First-principles data

RPBE predicts that Heusler Ni2CuSn (110) has a ΔE_ads(OH) at the RPBE level of 0.25 eV, a RPBE adsorption energy of Cl of -0.79 eV and a RPBE adsorption energy difference ΔE_Cl − ΔE_OH of -1.044 eV.
RPBE predicts that MnGa2 (1-11) (P-1) (slab: large) has a ΔE_ads(OH) at the RPBE level of -0.18 eV, a ΔE_ads(OOH) at the RPBE level of 3.19 eV and a ΔE_OH* − ΔE_OOH* calculated with RPBE of -3.375 eV.
RPBE predicts that the (001) surface of Ni6SnSb (Pmm2) has a ΔE_ads(OH) at the RPBE level of 0.47 eV, a RPBE adsorption energy of Cl of -0.50 eV and a RPBE adsorption energy difference ΔE_Cl − ΔE_OH of -0.975 eV.
RPBE predicts that YPd7Au4 (12-2) (P-1) has a ΔE_ads(OH) at the RPBE level of -0.42 eV.